DFT results

r²SCAN gives Cl substituting for Al at the coincidence interface of Al3Sc(111) with N-terminated WC-type TaN(0001) (substituting on the most compressed Al site, one solute atom per 0.87 nm², matched at 1:4 surface cells, rotated by 0°, TaN strained by -1.6% and -1.6%) (remark: not checked against measurements; an idealized interface, with no sites tried inside the TaN) an E_seg vs. substitutional solute in bulk Al3Sc (E_seg < 0: segregation favored) of -1.06 eV.

DD-PBE0 gives the nitrogen-on-oxygen substitutional defect in InGaZnO4 (amorphous, 3 K/ps cooling) (O site, original bond lengths 1.99 Å (Zn), 2.03 Å (In), 2.05 Å (In), Fermi energy at the CBM, relative to ½N2 and ½O2) (remark: a learned potential made the glass; not checked against measurements, and a related check on crystals missed; a single hole may be bound too weakly; one site in one model) a defect formation energy, q = 0 of 4.64 eV.

optB88-vdW//rev-vdW-DF2 predicts that SiH2Cl2* on Si-terminated Mo3Si(110) (remark: the same calculation in rev-vdW-DF2 missed its lab check; some starts fell apart, so it may be short-lived) has an adsorption energy (negative values indicate binding) of -1.44 eV and a ΔEf (vs. HCl(g), SiH4(g), H2(g)) of -3.08 eV.

HSE gives the P_Ge-Sb_Si associate in zinc-blende SiGe (space group F-43m) (atomically ordered alloy, global-minimum geometry for each charge state q) (remark: not checked against measurements) a charge-state transition level (+1/0) referenced to the VBM of 0.59 eV, a rate of change with pressure of ET − EV for the (+1/0) level of -8 meV/GPa and a pressure coefficient of EC − ε(+1/0) of -10 meV/GPa.

HSE06 on r²SCAN geometries predicts that an O atom (bonded to 1 In, 1 Ga and 1 Zn; 3.28 Å from the defect) at interstitial H (charge -1; as H on metal; nearest metals In at 1.7 Å, In at 2.0 Å, Ga at 2.6 Å, Ga at 2.7 Å and Ga at 3.5 Å) in amorphous In-Ga-Zn oxide (In:Ga:Zn = 3:2:1) (remark: such values missed their lab check; a learned potential made the glass; usually not the lowest form at this charge) has a C_Q (e²qQ/h) of ¹⁷O of 4.32 MHz.

HSEsol gives the Al_Zn-v_Zn associate in ZnO (most stable configuration of each charge state) (remark: not checked against measurements) a minimum principal component of the elastic dipole tensor, charge state -1, Fermi level at the valence band maximum (positive for expansion) of -3.7 eV, an intermediate principal component of the defect elastic dipole in charge state -1, Fermi energy at the valence-band maximum, positive for a defect that expands the host of -3.0 eV and a largest principal value of the elastic dipole tensor in charge state -1 with the Fermi level at the VBM (positive for lattice expansion) of -1.7 eV.

r²SCAN+rVV10 gives the reaction O-H* + HfCl4 → O-HfCl3* + HCl at a full inhibitor layer of trimethoxy(phenyl)silane (bound by SiPh(OMe)3 + H* → SiC8H11O2* + CH4O; 2.1 per nm²) on OH-terminated amorphous SiO2 (4.1 OH nm⁻²) (1.45 nm² supercell) (remark: one patch of a glass that a learned potential made; the slab has a lower form) a d(H–Cl) of the reacting pair at the TS of 1.42 Å, a d(Hf–O) of the reacting pair at the TS of 2.03 Å, a reacting O-H distance at the transition state, shortest of 3 of 1.01 Å, a largest of 3 reacting O–H interatomic distances at the saddle point of 1.53 Å and a d(Hf–Cl) of the reacting pair at the TS of 2.71 Å.

RPBE gives Sn at the coincidence interface of Mo(110) with β-Si3N4(0001) (one solute atom per 1.05 nm², matched at 15:2 surface cells, rotated by 19.5°, Si3N4 strained by 3.6% and 1.5%) (remark: the same calculation in r2SCAN missed its lab check; an idealized interface, with no sites tried inside the Si3N4; the fracture surfaces are metastable) a Rice-Wang strengthening energy per solute atom (positive = strengthening, negative = embrittling), solute remaining on the Mo surface of -1.24 eV.

r²SCAN + Landauer transport gives Zn at the Σ5 (001) twist grain boundary in fcc Cu (substituting for Cu, 1.56 solute atoms per nm²) (remark: this method missed its lab check on pure metals' clean boundaries; may not be converged) a ΔRA relative to the clean boundary of 0 fΩ m², a specific resistance (resistance × area) of 0.158 fΩ m², an average reflection probability R of 14.9 % and a specific Landauer conductance (per unit area) of 0.9418 ×10¹⁵ S/m².

r²SCAN+rVV10 predicts that the reaction Si-H + HBr → Si-Br + H2 of one molecule with one Si-H bond in hydrogenated amorphous silicon carbonitride (SiCN:H) with 39% H (modelled as Si36N22C28H54) (at the bond with the lowest transition state found) (remark: barely checked against measurements; the glass is a bond-switching model; probably about 0.2 eV too low, to judge by coupled cluster on molecules) has a ΔE‡ relative to the molecule's lowest minimum beside the bond of 0.69 eV.

r²SCAN gives an O atom (bonded to 1 In and 2 Zn; to 1 In and 3 Zn without the defect; 2.94 Å from the defect) at an O vacancy (charge 0; the missing O was bonded to 1 In and 3 Zn; nearest metals Zn at 1.6 Å, Zn at 1.7 Å, In at 2.2 Å, Zn at 2.6 Å and Zn at 3.1 Å) in amorphous In-Zn oxide (In:Zn = 1:5) (remark: not checked against measurements; a learned potential made the glass; with the core hole its sign may differ) a ΔEB(O 1s, initial state) with respect to the pristine-film O average of -0.09 eV and an O 1s binding energy shift in the initial-state approximation, relative to the same atom without the defect of 0.00 eV.

ωB97M-V//ωB97X-D3(BJ) gives the unimolecular decomposition OsO2F2⁻ → F⁻ + OsO2F in vacuum (remark: not checked against measurements) an E_diss at 0 K of 3.06 eV.

transition-state theory with Eckart tunneling on PW6B95-D3(BJ)//ωB97X-D3(BJ) predicts that gas-phase ligand exchange between AlF3 and SiH2Cl2 to form AlHF2 and SiHCl2F (remark: not checked against measurements) has a log10 of the high-pressure-limit rate constant (cm³ molecule⁻¹ s⁻¹) at 100 °C of -18.2, a log10 of the high-pressure-limit rate constant (cm³ molecule⁻¹ s⁻¹) at 200 °C of -17.4, a log10 of the high-pressure-limit rate constant (cm³ molecule⁻¹ s⁻¹) at 300 °C of -16.8 and a log10 of the high-pressure-limit rate constant (cm³ molecule⁻¹ s⁻¹) at 400 °C of -16.4.

r²SCAN predicts that interstitial H near the a-HfO2/a-InGa3Zn2O8 interface (d = 3.4 Å from interface 2 into a-HfO2, bonding: 1 O (q = +1), 2 Hf (q = -1)) (remark: one site in one model; a metastable level in HSE06; the same calculation in HSE06 missed its lab check) has an ε(0/-1) − E_VBM, a-InGa3Zn2O8 of 1.19 eV.

LAK on r²SCAN geometries gives a Zn atom (neighbours O at 1.92, 1.95 and 2.02 Å; H at 1.65 Å; nearest metal Zn at 2.99 Å; 1.65 Å from the defect) at an O vacancy holding one H (charge -1; as H on metal; the missing O was bonded to 1 In, 2 Ga and 1 Zn; nearest metals Ga at 1.7 Å, Ga at 1.7 Å, Zn at 1.9 Å, In at 2.6 Å and Ga at 3.2 Å) in amorphous oxide with a metal composition of In:Ga:Zn = 1:3:6 (remark: such values missed their lab check; a learned potential made the glass; metals trap two of the electrons, and in HSE06 such forms are almost never as stable as charge +1; the sign means little, as η is near 1) a nuclear quadrupole coupling constant C_Q of ⁶⁷Zn of 14.2 MHz and an asymmetry parameter η of the electric field gradient tensor of 0.91.

r²SCAN predicts that Ni diffusion in the fcc Al matrix, away from grain boundaries (remark: this method missed its lab check) has an activation energy for diffusion (including any defect formation energy) of 1.75 eV.

LC-ωPBE-D3(BJ)/SMD//B3LYP-D4 gives the cleavage of the Ge–Si bond by aqueous HF2⁻ in the GeH(SiH3)F-SiH3 cluster model of SiGe (associative pathway, 3 additional explicit waters, etchant concentration 1 mol/L) (remark: this method missed its lab check) a complexation free energy at 25 °C (reactant complex minus separated reactants) of 24.0 kJ/mol, a Gibbs free energy of the first transition state (Ge-F bond formation) relative to the separated reactants at 25 °C of 39.8 kJ/mol, a free-energy difference at 25 °C (first intermediate, an adduct, minus separated reactants) of 20.6 kJ/mol, a ΔG of the second intermediate vs. separated reactants (bond broken, new group bound to the center, 25 °C) of 153.7 kJ/mol, a G_rel of TS3 (forming Ge···F bond, 2 H transfers, zero at separated reactants, 25 °C) of 157.6 kJ/mol and a Gibbs energy ΔG of the post-reactive complex relative to the reactants at infinite separation (25 °C) of -6.3 kJ/mol.

RPBE on r²SCAN+rVV10 geometries predicts that one Li atom on free-standing monolayer 1H-MoS2 with one Mo vacancy (remark: not checked against measurements; a trap on the path costs more to leave; leaving the opening costs more) has a cross-layer diffusion barrier starting at the landing site of 0.00 eV.

scalar-relativistic PBE0 gives an isolated La⁰–Ta⁰ atom pair (lowest electronic state found, head-on collision, vs. center-of-mass energy) (remark: not checked against measurements; lacks spin-orbit coupling, which matters here) a classical turning point at 1 eV of 1.910 Å, a classical turning point at 3 eV of 1.843 Å, a classical turning point at 10 eV of 1.698 Å, a classical turning point at 30 eV of 1.507 Å, a classical turning point at 100 eV of 1.248 Å and a classical turning point at 300 eV of 1.002 Å.

rev-vdW-DF2 gives RuO2* → RuO* + O* on Ru(0001) already carrying 15.7 × 10¹⁴ Si adatoms/cm² (surface cell area 1.02 nm²) (remark: this method missed its lab check on clean surfaces' barriers; the layer is metastable; the clean surface was searched harder than the layer; no saddle was found on the path) a shift in the gas-referenced energy maximum of the proposed path relative to the clean surface of -1.43 eV.

r²SCAN gives the point defect P_O in ferroelectric LiNbO3 a shortest P–O separation, defect charge +5 of 1.51 Å, a phosphorus displacement from the lattice site in the +5 charge state of 1.42 Å, a shortest P–O separation, defect charge +3 of 1.61 Å, a phosphorus displacement from the lattice site in the +3 charge state of 1.40 Å, a shortest P–Nb separation, defect charge -1 of 2.22 Å and a phosphorus displacement from the lattice site in the -1 charge state of 0.35 Å.

r²SCAN on HSE06 geometries predicts that N on As's site next to a vacancy of Ga in zinc-blende GaAs (space group F-43m) (charge -1, spin 1, about Cs symmetry, nucleus: As with 4 Ga at 2.45 to 2.48 Å, 4.08 Å from the atom with the most spin, mean of 2 alike) has an eQV_zz/h at the ⁷⁵As nucleus of 12.3 MHz and a spin density integrated over the atom's Voronoi cell of 0.046 electrons.

ωB97M-V//PBE0-D3(BJ) predicts that the gas-phase reaction Bi(NEt2)3 + H2O → Bi(NEt2)2(OH) + HNEt2 (remark: not checked against measurements; the reactants first form a complex; the barrier from the reactants' complex may be much higher) has a one-step enthalpic barrier at 298 K, measured from the isolated reactants of -1.9 kJ/mol, a Δ‡G (one step, 298 K, 1 bar, from separated reactants) of 45 kJ/mol, a Δ‡G (one step, 500 K, 1 bar, from separated reactants) of 77 kJ/mol and a Δ‡G (one step, 700 K, 1 bar, from separated reactants) of 109 kJ/mol.

HSE06 (relaxed in HSE06) gives H interstitial in amorphous In-Ga-Zn-O (In:Ga:Zn = 1:3:2) (EF at CBM, ½H2 as reference state, 168-atom structure no. 2) (remark: a learned potential made the glass; the activation energy is too high, to judge by measurements) a formation energy of the most stable site plus percolation barrier for migration, charge +1 of 0.72 eV.